Calculated properties

A Pd substitutional on Ru (Pd_Ru) (next to 3 Al, 1 Co, 7 Cu and 3 Ru) in Ru2CoCu4Al [#160] (1 of 8 replaced) was studied in AM05, where its D(E) averaged from about 0.4 eV below to about 0.4 eV above EF equals 0.758 states/eV per atom, its degree of spin polarisation around EF equals -18.49 %, its M_tot per cell equals 9.363 Bohr magnetons and its maximum site-projected spin moment equals 1.656 Bohr magnetons.